[GGA-PBEsol] β-Si3N4(0001) with 6.0 NH2 and 6.0 NH per nm², band of the antisymmetric N-H stretch of weakly hydrogen-bonded NH2 bonded to Si (2 modes per cell) at the reacting site after the step Ru(dmbd)(CO)3 → Ru(dmbd)(CO)2* + CO (dmbd = 2,3-dimethylbutadiene), 1.5 nm² cell (remark: not checked against measurements; the product may have lower forms): IR intensity per cell with the field normal to the surface = 31 km/mol
[HSE06 on r²SCAN geometries] amorphous In-Ga-Zn oxide (In:Ga:Zn = 10:1:1), O atom (bonded to 2 In, 1 Ga and 1 Zn; 3.33 Å from the defect) at an O vacancy (charge 0; the missing O was bonded to 2 Ga and 1 Zn; nearest metals Ga at 1.5 Å, Ga at 1.7 Å, Zn at 2.1 Å, Ga at 3.2 Å and In at 3.5 Å) (remark: such values missed their lab check; a learned potential made the glass; it may ionize in a larger cell): electric quadrupole coupling constant C_Q of the O-17 nucleus = 4.16 MHz
[r²SCAN+rVV10] acetic acid adsorbed on amorphous Ta2O5 with 4.7 OH per nm², coverage 0.79 per nm², intact (remark: one small patch, and a learned potential made the glass; the surface is metastable, as it has a lower form; at best metastable, as a reacted form is lower in r2SCAN+rVV10): net Bader charge of the adsorbate = 0.04 e, vacuum-level change caused by the adsorbate = -0.17 eV
[r²SCAN+rVV10] alpha-cristobalite SiO2 (101) surface carrying 4.9 × 10¹⁴ single silanols/cm², band of the bend of OH bonded to Hf and Si (one mode per cell) at the reacting site after the step B-O-H* + HfCl4 → B-O-HfCl3* + HCl (earlier: BCl3 binds at O-H and loses Cl as HCl, then H2O replaces the grafted group's Cl with OH, releasing HCl (twice)), 1.6 nm² cell (remark: not checked against measurements; the product may have lower forms): IR intensity per cell with the field normal to the surface = 250 km/mol